Compound, Symmetry, Case, Functional, Remark, Result
Ga2TiHf2(100) surface, P4/mbm, film thickness 10.4 Å, r²SCAN+D3(BJ)-ATM, -, "near-Fermi-level density of states (DOS, window half-width ≈ 0.2 eV) 0.589 states/eV per atom; spin polarization near the Fermi level 17.24 %; largest local magnetic moment (spin contribution) 1.270 μ_B"
ordered YTe0.5Se0.5, R3m, "substitutional chlorine impurity at the selenium site (Cl_{Se}), 1 in every 7 substituted", r²SCAN+D3(BJ)+SOC, doubtful: it includes the strain energy of another functional's geometry, substitution energy E_sub 1.51 eV
LaSrTeSe, R3m, "neutral tellurium vacancy (V_{Te}), 28 atoms per supercell", DFT (r2SCAN), -, mean outward relaxation of the nearest neighbours around the defect -0.070 Å; maximum host-atom displacement 0.091 Å
Mo3NbS4Se4, P-6m2, -, r²SCAN+rVV10, doubtful: it includes the strain energy of another functional's geometry, formation energy from the elements -0.93 eV atom⁻¹
bixbyite In2O3, Ia-3, "substitutional antimony impurity at the indium site (Sb_{In}) (site 1 of 2), 1 in every 16 substituted", DFT-PBEsol, -, calculated gap between the highest occupied and lowest unoccupied levels 0.785 eV
SnGaZr4N2, P-6m2, "neutral gallium-on-zirconium antisite defect (Ga_{Zr}) (site 1 of 2), 32 atoms per supercell", DFT (r2SCAN), -, mean outward relaxation of the nearest neighbours around the defect 0.181 Å; maximum host-atom displacement 0.182 Å
Al3CoY3Si2, P31m, -, vdW-DF-cx, -, "near-Fermi-level density of states (DOS, window half-width ≈ 0.4 eV) 0.359 states/eV per atom"
WMoCo10Si8, I4/mmm, -, DFT (r2SCAN), -, "near-Fermi-level density of states (DOS, window half-width ≈ 0.4 eV) 0.312 states/eV per atom; spin polarization near the Fermi level 30.43 %; largest local magnetic moment (spin contribution) 0.914 μ_B"
ZnPbSeTe, P3m1, "isolated sheet, 1-layer-thick film", HSE06+D3, doubtful, VBM depth below vacuum 6.16 eV
Al3ZnSc3Ge2(10-10) surface, P-62m, film thickness 11.7 Å, DFT (r2SCAN), -, surface energy σ 1.20 J/m²
GaIn6P7, Imm2, -, DFT (LDA), -, calculated maximum gap around the Fermi energy 0.584 eV; calculated gap between the highest occupied and lowest unoccupied levels 0.584 eV
SnZn2O4, Cmmm, -, DFT (LDA), -, formation energy from the elements -1.77 eV atom⁻¹
WNiSi, Pnma, -, SevenNet-l3i5 (machine-learned potential), -, volume 12.9 A^3/atom
HfTi5C3, C2/m, "neutral Ti vacancy (site 3 of 4), 36-atom cell", hybrid DFT (HSE06), -, "near-Fermi-level density of states (DOS, window half-width ≈ 0.4 eV) 0.449 states/eV per atom"
Ti2PdGe2, P4/mbm, -, DFT (r2SCAN), -, "near-Fermi-level density of states (DOS, window half-width ≈ 0.2 eV) 0.595 states/eV per atom"
MgC2(100) surface, P42/mnm, film thickness 7.8 Å, r²SCAN+rVV10, -, electron affinity 3.86 eV
pyrite-type GeN2, Pa-3, "(110) surface, 9.9 Å film", hybrid DFT (HSE06), -, calculated band gap E_g 0.00 eV
Ca2PdAuAl2Ge2, Pm, -, rev-vdW-DF2, doubtful: it includes the strain energy of another functional's geometry, mixing enthalpy with respect to R3m CaPdAlGe and R3m CaAuAlGe -10.84 meV per atom
ZnIr2Cr, P4/mmm, -, PET-OMat-S (machine-learned potential), -, volume 13.7 A^3/atom
Pt2RhRu5(11-20) surface, P3m1, film thickness 4.1 Å, DFT (r2SCAN), -, vacuum work function 4.76 eV
Cu3Au5, P4/mmm, -, EAM (force field), -, B_0 140 GPa
Co3Si2Ge, P-3m1, -, PET-OMat-S (machine-learned potential), -, volume 11.4 A^3/atom
atokite (SnPd3), -, "substitutional arsenic impurity at the tin site (As_{Sn}), 1 in every 8 substituted", PET-OMat-S (machine-learned potential), -, substitution energy E_sub 1.32 eV
ZrO2, P42/nmc, "Na substituting for Zr, 1 in 8", mBJ, -, cell spin magnetic moment 3 μ_B; largest local magnetic moment (spin contribution) 0.493 μ_B